First-principles data

Q: What does r²SCAN give for Sm3Co6Sn5 [Immm]?
A: The Bader partial charge averaged over Sm sites is 1.46 e, the Bader partial charge averaged over Co sites is -0.34 e and the Bader partial charge averaged over Sn sites is -0.47 e.

Task: estimate the r2SCAN+rVV10 result for C18H10S2 [P21/c].
Answer: Bader partial charge averaged over C sites -0.06 e, Bader partial charge averaged over H sites 0.06 e and Bader partial charge averaged over S sites 0.20 e

Q: What does r2SCAN+rVV10 give for Er5C2Br9 [P21/c]?
A: The Bader partial charge averaged over Er sites is 1.87 e, the Bader partial charge averaged over C sites is -1.51 e and the Bader partial charge averaged over Br sites is -0.71 e.

Task: estimate the r²SCAN result for Ca2Ir3AlSi4 [P-4m2].
Answer: Bader partial charge averaged over Ca sites 1.40 e, Bader partial charge averaged over Ir sites -2.16 e, Bader partial charge averaged over Al sites 1.93 e and Bader partial charge averaged over Si sites 0.44 e

Q: What does r²SCAN give for Ba4Ta2O9 [C2/c]?
A: The Bader partial charge averaged over Ba sites is 1.58 e, the Bader partial charge averaged over Ta sites is 2.93 e and the Bader partial charge averaged over O sites is -1.35 e.

Task: estimate the r2SCAN+U+rVV10 result for CsCa3Cu4Cl12 [R32].
Answer: Bader partial charge averaged over Cs sites 0.88 e, Bader partial charge averaged over Ca sites 1.60 e, Bader partial charge averaged over Cu sites 0.74 e and Bader partial charge averaged over Cl sites -0.72 e

Task: estimate the r²SCAN result for CaFeAl11 [C2/m].
Answer: Bader partial charge averaged over Ca sites 1.32 e, Bader partial charge averaged over Fe sites -2.08 e and Bader partial charge averaged over Al sites 0.07 e

Q: What does r²SCAN give for FePd5Al2 [Pbam]?
A: The Bader partial charge averaged over Fe sites is 0.72 e, the Bader partial charge averaged over Pd sites is -0.85 e and the Bader partial charge averaged over Al sites is 1.78 e.

Task: estimate the r²SCAN result for Ag3IrCl2F6 [C2/m].
Answer: Bader partial charge averaged over Ag sites 0.77 e, Bader partial charge averaged over Ir sites 2.32 e, Bader partial charge averaged over Cl sites -0.50 e and Bader partial charge averaged over F sites -0.61 e

Q: What does r2SCAN+rVV10 give for Mn2TaSe6 [C2/m]?
A: The Bader partial charge averaged over Mn sites is 1.16 e, the Bader partial charge averaged over Ta sites is 1.88 e and the Bader partial charge averaged over Se sites is -0.70 e.

Task: estimate the r2SCAN+rVV10 result for LaCuTe2 [P21/c].
Answer: Bader partial charge averaged over La sites 1.72 e, Bader partial charge averaged over Cu sites 0.18 e and Bader partial charge averaged over Te sites -0.95 e

Task: estimate the r2SCAN+rVV10 result for HgIn2ICl [C2/m].
Answer: Bader partial charge averaged over Hg sites -0.09 e, Bader partial charge averaged over In sites 0.69 e, Bader partial charge averaged over I sites -0.56 e and Bader partial charge averaged over Cl sites -0.73 e

Task: estimate the r²SCAN result for Hf3TiSn2C2 [P3m1].
Answer: Bader partial charge averaged over Hf sites 1.62 e, Bader partial charge averaged over Ti sites 1.51 e, Bader partial charge averaged over Sn sites -0.96 e and Bader partial charge averaged over C sites -2.23 e

Task: estimate the r²SCAN result for Sr2PdHfO6 [P21/c].
Answer: Bader partial charge averaged over Sr sites 1.63 e, Bader partial charge averaged over Pd sites 1.56 e, Bader partial charge averaged over Hf sites 2.64 e and Bader partial charge averaged over O sites -1.24 e

Q: What does r²SCAN give for KFeVS3 [P21/m]?
A: The Bader partial charge averaged over K sites is 0.83 e, the Bader partial charge averaged over Fe sites is 0.91 e, the Bader partial charge averaged over V sites is 1.48 e and the Bader partial charge averaged over S sites is -1.07 e.

Q: What does r²SCAN give for Ag5Zn [R32]?
A: The Bader partial charge averaged over Ag sites is -0.06 e and the Bader partial charge averaged over Zn sites is 0.32 e.